First-principles data

DFT (PBEsol) run on BaTiO₃ perovskite, Ba site shared with 1 Bi and 1 K per 8 formula units, T = 0 K, single domain, strain fixed at the zero-stress geometry, most favorable configuration found, SG Cm, pseudocubic a ≤ b ≤ c (remark: the same calculation in r2SCAN+rVV10 missed its lab check; a very soft mode makes the permittivity uncertain along one axis; functionals give different space groups; the cell is polar, so this may be a frozen ferroelectric's response) finished: mean static permittivity = 376, static permittivity along a = 550, static permittivity along b = 550, static permittivity along c = 22.2
r²SCAN+rVV10 run on (Sr, Mo)-codoped t-HfO₂ (P42/nmc) with dopants on 6.25% and 6.25% of cation sites, respectively, zero external stress, random alloy modelled by one Hf₂₈Sr₂Mo₂O₆₄ SQS (remark: this method missed its lab check; the tetragonal cell is distorted, and is tetragonal only on average) finished: mean static permittivity (at fixed strain) = 30.3, lowest principal static permittivity (at fixed strain) = 23.2, middle principal static permittivity (at fixed strain) = 30.6, highest principal static permittivity (at fixed strain) = 37.1
DFT (PBEsol) run on (Al, W) co-doped monoclinic HfO₂ (P21/c) with 12.5% Al and 6.25% W on the cation sites, zero external stress, random alloy modelled by one Hf₂₆Al₄W₂O₆₄ SQS finished: mean static permittivity (at fixed strain) = 19.8, lowest principal static permittivity (at fixed strain) = 15.5, middle principal static permittivity (at fixed strain) = 19.8, highest principal static permittivity (at fixed strain) = 24.0
r2SCAN meta-GGA run on Y-doped monoclinic ZrO₂ (P21/c) with Y on 12.5% of cation sites and charge-compensating vacancies on 3.12% of O sites, in-plane lattice fixed to the polar phase's (001) plane at 0% biaxial strain, most stable orientation of this phase, one Zr₂₈Y₄O₆₂ special quasirandom structure (remark: not checked against measurements) finished: mean static permittivity (at fixed strain) = 19.7, static permittivity normal to the film (at fixed strain, with its long axis along the film's normal and its twofold axis in the film's plane) = 17.2, mean optical permittivity = 4.69, lowest principal static permittivity (at fixed strain) = 17.0, middle principal static permittivity (at fixed strain) = 20.9, highest principal static permittivity (at fixed strain) = 21.4
r²SCAN+rVV10 with PBEsol's Born charges and ε∞ run on perovskite SrZrO₃ with 1 Sr replaced by Cd in a supercell of 8 formula units, σ = 0, SG Pm, a_pc ≤ b_pc ≤ c_pc, single-domain, T = 0 K, constant strain (remark: this method missed its lab check; the cell is polar, so this may be a frozen ferroelectric's response) finished: mean static permittivity = 35.6, static permittivity along a = 36.7, static permittivity along b = 34.8, static permittivity along c = 35.3
DFT-LDA run on (Ge, Ce)-codoped t-Hf₀.₅Zr₀.₅O₂ (P42/nmc) with dopants on 3.12% and 3.12% of cation sites, respectively, zero external stress, random alloy modelled by one Hf₁₅Zr₁₅GeCeO₆₄ SQS (remark: the same calculation in r2SCAN+rVV10 missed its lab check; functionals disagree widely) finished: mean static permittivity (at fixed strain) = 36.9, lowest principal static permittivity (at fixed strain) = 23.0, middle principal static permittivity (at fixed strain) = 40.2, highest principal static permittivity (at fixed strain) = 47.5
r2SCAN meta-GGA run on (Ca, Ta)-codoped t-Hf₀.₅Zr₀.₅O₂ (P42/nmc) with dopants on 3.12% and 6.25% of cation sites, respectively, zero external stress, random alloy modelled by one Zr₁₅Hf₁₄Ta₂CaO₆₄ SQS (remark: the same calculation in r2SCAN+rVV10 missed its lab check; the tetragonal cell is distorted, and is tetragonal only on average) finished: mean static permittivity (at fixed strain) = 32.3, lowest principal static permittivity (at fixed strain) = 22.9, middle principal static permittivity (at fixed strain) = 36.5, highest principal static permittivity (at fixed strain) = 37.6
DFT-LDA run on HfO₂ in the tetragonal P42/nmc structure with Sc replacing 12.5% of the cations, charge-balanced by vacancies on 3.12% of the O sites, in-plane lattice fixed to the polar phase's (001) plane at 0% biaxial strain, most stable orientation of this phase, one Hf₂₈Sc₄O₆₂ special quasirandom structure (remark: the same calculation in r2SCAN+rVV10 missed its lab check; the tetragonal cell is distorted, and is tetragonal only on average) finished: mean static permittivity (at fixed strain) = 29.8, static permittivity normal to the film (at fixed strain, with its fourfold axis in the film's plane) = 32.8, lowest principal static permittivity (at fixed strain) = 20.0, middle principal static permittivity (at fixed strain) = 32.7, highest principal static permittivity (at fixed strain) = 36.8
HSE06 hybrid DFT run on polar o-Hf₀.₅Zr₀.₅O₂ co-doped on the cation sublattice with Y (3.12%) and P (3.12%), zero external stress, random alloy modelled by one Hf₁₅Zr₁₅YPO₆₄ SQS finished: mean static permittivity (at fixed strain) = 23.2, static permittivity along the long axis a (at fixed strain) = 19.8, static permittivity along b (at fixed strain) = 24.4, static permittivity along the polar axis c (at fixed strain) = 25.6
r²SCAN+rVV10 run on m-ZrO₂ (P21/c) with 12.5 cat.% Ce filling consecutive cation layers one by one along the polar phase's a axis, unstrained Zr₂₈Ce₄O₆₄ supercell finished: mean static permittivity (at fixed strain) = 21.5, lowest principal static permittivity (at fixed strain) = 17.8, middle principal static permittivity (at fixed strain) = 22.4, highest principal static permittivity (at fixed strain) = 24.3
HSE06 hybrid DFT run on tetragonal (P42/nmc) Hf₀.₅Zr₀.₅O₂ doped with Ca on 3.12% of the cation sites, with compensating vacancies on 1.56% and uncompensated vacancies on 1.56% of the O sites, zero external stress, random alloy modelled by one Zr₁₆Hf₁₅CaO₆₂ SQS (remark: the same calculation in r2SCAN+rVV10 missed its lab check; functionals disagree widely) finished: mean static permittivity (at fixed strain) = 76.0, lowest principal static permittivity (at fixed strain) = 20.6, middle principal static permittivity (at fixed strain) = 71.0, highest principal static permittivity (at fixed strain) = 136.5
r2SCAN meta-GGA run on polar o-HfO₂ co-doped on the cation sublattice with Al (12.5%) and Mo (6.25%), zero external stress, random alloy modelled by one Hf₂₆Al₄Mo₂O₆₄ SQS finished: mean static permittivity (at fixed strain) = 26.0, static permittivity along the long axis a (at fixed strain) = 19.1, static permittivity along b (at fixed strain) = 29.4, static permittivity along the polar axis c (at fixed strain) = 29.6
DFT-LDA run on vacancy-compensated Gd-doped Pca2₁ Hf₀.₂₅Zr₀.₇₅O₂, Gd on 6.25% of cation sites and vacancies on 1.56% of O sites, zero external stress, random alloy modelled by one Zr₂₃Hf₇Gd₂O₆₃ SQS finished: mean static permittivity (at fixed strain) = 24.1, static permittivity along the long axis a (at fixed strain) = 20.7, static permittivity along b (at fixed strain) = 25.5, static permittivity along the polar axis c (at fixed strain) = 25.9
r2SCAN meta-GGA run on (Sc, P) co-doped monoclinic HfO₂ (P21/c) with 6.25% Sc and 6.25% P on the cation sites, zero external stress, random alloy modelled by one Hf₂₈Sc₂P₂O₆₄ SQS finished: mean static permittivity (at fixed strain) = 17.3, lowest principal static permittivity (at fixed strain) = 14.5, middle principal static permittivity (at fixed strain) = 16.8, highest principal static permittivity (at fixed strain) = 20.7
r2SCAN meta-GGA run on (Si, Ce)-codoped t-ZrO₂ (P42/nmc) with dopants on 3.12% and 3.12% of cation sites, respectively, zero external stress, random alloy modelled by one Zr₃₀SiCeO₆₄ SQS (remark: the same calculation in r2SCAN+rVV10 missed its lab check) finished: mean static permittivity (at fixed strain) = 48.1, lowest principal static permittivity (at fixed strain) = 20.2, middle principal static permittivity (at fixed strain) = 60.8, highest principal static permittivity (at fixed strain) = 63.2
r2SCAN meta-GGA run on monoclinic (P21/c) Hf0.25Zr0.75O2 with Si on 3.12% of the cation sites, stress-free, one quasi-random Zr24Hf7SiO64 cell finished: mean static permittivity (at fixed strain) = 19.0, lowest principal static permittivity (at fixed strain) = 16.0, middle principal static permittivity (at fixed strain) = 19.6, highest principal static permittivity (at fixed strain) = 21.5
r²SCAN+rVV10 with PBEsol's Born charges and ε∞ run on (111)-stacked superlattice of SrO and BaO, both in the sodium chloride structure, stress-free R3̄m phase, 3/1 cation-plane repeat, pseudocubic a ≤ b ≤ c, monodomain, clamped (constant strain) at 0 K (remark: not checked against measurements) finished: mean static permittivity = 22.2, static permittivity normal to the layers = 21.3, static permittivity along a = 22.2, static permittivity along b = 22.2, static permittivity along c = 22.2
r²SCAN+rVV10 with PBEsol's Born charges and ε∞ run on rock-salt SrO with 1 Ba for Sr in 16 formula units, stress-free, space group Im-3m, pseudocubic axes a ≤ b ≤ c, single domain at 0 K and fixed strain (remark: this method missed its lab check) finished: mean static permittivity = 18.5, static permittivity along a = 18.5, static permittivity along b = 18.5, static permittivity along c = 18.5
DFT (PBEsol) run on monoclinic (P21/c) HfO2 with Gd on 12.5% of the cation sites and F on 6.25% of the anion sites, stress-free, one quasi-random Hf28Gd4O60F4 cell finished: mean static permittivity (at fixed strain) = 17.7, lowest principal static permittivity (at fixed strain) = 15.0, middle principal static permittivity (at fixed strain) = 18.4, highest principal static permittivity (at fixed strain) = 19.5
DFT (PBEsol) run on Sn-substituted Pca2₁ HfO₂, 6.25% of cation sites, (001) film, equibiaxial strain 0%, one SQS realization, cell contents Hf₃₀Sn₂O₆₄ (remark: not checked against measurements) finished: mean static permittivity (at fixed strain) = 22.2, static permittivity normal to the film (at fixed strain) = 22.8, mean optical permittivity = 5.14, static permittivity along the long axis a (at fixed strain) = 19.6, static permittivity along b (at fixed strain) = 24.4, static permittivity along the polar axis c (at fixed strain) = 22.8
HSE06 hybrid DFT run on HfO₂ in the monoclinic P21/c structure, Ca content 3.12% of cation sites, oxygen-vacancy content 1.56% compensating and 3.12% uncompensated, per oxygen site, zero external stress, random alloy modelled by one Hf₃₁CaO₆₁ SQS (remark: not checked against measurements; only r2SCAN+rVV10 found the lowest electronic state) finished: mean static permittivity (at fixed strain) = 17.7, mean optical permittivity = 4.73, lowest principal static permittivity (at fixed strain) = 14.6, middle principal static permittivity (at fixed strain) = 18.3, highest principal static permittivity (at fixed strain) = 20.2
r2SCAN meta-GGA run on Mg-doped polar orthorhombic (Pca2_1) HfO₂ with Mg on 3.12% of cation sites, compensating vacancies on 1.56% and uncompensated vacancies on 3.12% of the O sites, zero external stress, random alloy modelled by one Hf₃₁MgO₆₁ SQS (remark: not checked against measurements) finished: mean static permittivity (at fixed strain) = 21.6, mean optical permittivity = 4.96, static permittivity along the long axis a (at fixed strain) = 19.1, static permittivity along b (at fixed strain) = 23.0, static permittivity along the polar axis c (at fixed strain) = 22.7
DFT (PBEsol) run on (Y, W) co-doped monoclinic HfO₂ (P21/c) with 12.5% Y and 6.25% W on the cation sites, zero external stress, random alloy modelled by one Hf₂₆Y₄W₂O₆₄ SQS finished: mean static permittivity (at fixed strain) = 19.6, lowest principal static permittivity (at fixed strain) = 15.7, middle principal static permittivity (at fixed strain) = 20.4, highest principal static permittivity (at fixed strain) = 22.5
DFT-LDA run on monoclinic (P21/c) ZrO2 with V on 3.12% of the cation sites and N on 1.56% of the anion sites, stress-free, one quasi-random Zr31VO63N cell finished: mean static permittivity (at fixed strain) = 20.1, lowest principal static permittivity (at fixed strain) = 16.6, middle principal static permittivity (at fixed strain) = 21.5, highest principal static permittivity (at fixed strain) = 22.3
r²SCAN+rVV10 with PBEsol's Born charges and ε∞ run on (La, Sc) co-doped Ruddlesden-Popper Sr₄Ti₃O₁₀ (2 La on Sr sites and 2 Sc on Ti sites per 2 formula units), lowest-energy configuration found, zero stress, SG P1, ideal RP axes a ≤ b, single-domain, 0 K, strain held fixed (remark: this method missed its lab check; the Ruddlesden-Popper cell can't hold tilts that may lower it; the cell is polar, so this may be a frozen ferroelectric's response) finished: mean static permittivity = 67.3, static permittivity along a = 95.6, static permittivity along b = 81.0, static permittivity along c = 25.2
DFT (PBEsol) run on perovskite GdScO3, (110) film at +2% biaxial strain, space group Pnma, pseudocubic axes a ≤ b, single domain at 0 K and fixed strain (remark: not checked against measurements) finished: mean static permittivity = 25.4, static permittivity normal to the film = 24.7, static permittivity along a = 23.3, static permittivity along b = 23.3, static permittivity along c = 29.7
r2SCAN meta-GGA run on Hf₀.₇₅Zr₀.₂₅O₂ in the tetragonal P42/nmc structure with Mg replacing 6.25% of the cations, charge-balanced by vacancies on 3.12% of the O sites, zero external stress, random alloy modelled by one Hf₂₃Zr₇Mg₂O₆₂ SQS (remark: the same calculation in r2SCAN+rVV10 missed its lab check; the tetragonal cell is distorted, and is tetragonal only on average) finished: mean static permittivity (at fixed strain) = 30.2, lowest principal static permittivity (at fixed strain) = 19.9, middle principal static permittivity (at fixed strain) = 31.5, highest principal static permittivity (at fixed strain) = 39.2
DFT (PBEsol) run on HfO₂ in the tetragonal P42/nmc structure with Gd replacing 12.5% of the cations, charge-balanced by vacancies on 3.12% of the O sites, in-plane lattice fixed to the polar phase's (111) plane at 0% biaxial strain, most stable orientation of this phase, one Hf₂₈Gd₄O₆₂ special quasirandom structure (remark: the same calculation in r2SCAN+rVV10 missed its lab check; the tetragonal cell is distorted, and is tetragonal only on average) finished: mean static permittivity (at fixed strain) = 33.9, static permittivity normal to the film (at fixed strain, with its fourfold axis at about 55° to the film's normal) = 27.8, lowest principal static permittivity (at fixed strain) = 27.4, middle principal static permittivity (at fixed strain) = 30.2, highest principal static permittivity (at fixed strain) = 44.1
HSE06 hybrid DFT run on S-for-anion substituted Pca21 Hf₀.₅Zr₀.₅O₂, 1.56% of the anion sites, zero external stress, random alloy modelled by one Hf₁₆Zr₁₆O₆₃S SQS finished: mean static permittivity (at fixed strain) = 23.3, static permittivity along the long axis a (at fixed strain) = 20.3, static permittivity along b (at fixed strain) = 25.2, static permittivity along the polar axis c (at fixed strain) = 24.3
r2SCAN meta-GGA run on vacancy-compensated Tm-doped Pca2₁ Hf₀.₅Zr₀.₅O₂, Tm on 12.5% of cation sites and vacancies on 3.12% of O sites, zero external stress, random alloy modelled by one Hf₁₄Zr₁₄Tm₄O₆₂ SQS finished: mean static permittivity (at fixed strain) = 24.6, static permittivity along the long axis a (at fixed strain) = 20.6, static permittivity along b (at fixed strain) = 24.7, static permittivity along the polar axis c (at fixed strain) = 28.5
r²SCAN+rVV10 with PBEsol's Born charges and ε∞ run on SrHfO₃ perovskite, Sr site shared with 1 Bi and 1 K per 8 formula units, stress-free Pm cell, most stable ordering found, pseudocubic frame with a ≤ b ≤ c, single-domain state at 0 K, strain held fixed (remark: this method missed its lab check; the cell is polar, so this may be a frozen ferroelectric's response) finished: mean static permittivity = 38.2, static permittivity along a = 34.5, static permittivity along b = 48.0, static permittivity along c = 32.2
DFT-LDA run on rutile TiO₂ with 1 Ti replaced by Ga and 1 O by Cl in a supercell of 16 formula units, minimum-energy arrangement among those tried, cell and ions relaxed to zero stress, Cm, a ≤ b along the undistorted rutile axes, single-domain state, fixed cell, 0 K (remark: the same calculation in r2SCAN+rVV10 missed its lab check; the rutile cell can't hold a distortion that may lower it; the cell is polar, so this may be a frozen ferroelectric's response; undoped rutile TiO2 comes out much too soft) finished: mean static permittivity = 188, static permittivity along a = 103, static permittivity along b = 103, static permittivity along c = 356